DFT results

Within r²SCAN+rVV10, CuCd3AlTe5 [P1] is found to have a V/N of 31.3 Å³/atom. ordered Mg0.625Zn0.375Se2 [R-3] was studied in r²SCAN+rVV10, where its V/N equals 21.6 Å³/atom. Within r²SCAN+rVV10, (B3P4H16)(BF4) [P1] is found to have a V/N of 10.5 Å³/atom. AlReO4 [C2/m] was studied in DFT (r2SCAN), where its V/N equals 9.7 Å³/atom.